First-principles data

Within HSE06 (partly with r2SCAN force constants) + T-matrix and Boltzmann transport, Pd incorporated on the Ga sublattice in wurtzite gallium nitride (neutral, 3 unpaired electrons, 1e20 defects/cm³) (remark: the same calculation in r2SCAN missed its lab check; leaves out scattering by the defect's spin or reorientation) is found to have a κ_L (⊥ c, 300 K) of 131 W/m-K and a phonon thermal conductivity parallel to the c-axis at T = 300 K of 128 W/m-K.